transition-state theory on HSE06-D3(BJ)//r2SCAN+rVV10 predicts that the reaction SiH2Cl* → SiH2* + Cl* (decomposition of an adsorbed fragment; the group's Cl moves to a surface Si atom that is three or more bonds from its site, and its Si atom bonds to a surface Si atom that is two bonds from its site) at the two atoms of one dimer (Si-SiH2Cl and Si-Cl) on otherwise clean Si(001)-2×1 with an in-plane strain of −3.0% (A = 2.22 nm² per surface cell) (remark: r2SCAN+rVV10 missed its lab check on barriers; a state with two lone dangling bonds may have a lower, spin-polarized form) has a log10 of k in 1/s for the activated step at a temperature of 400 °C of 8.1, a log10 of k in 1/s for the activated step at a temperature of 600 °C of 9.0, a log10 of k in 1/s for the activated step at a temperature of 800 °C of 9.5 and a log10 of k in 1/s for the activated step at a temperature of 1000 °C of 9.8.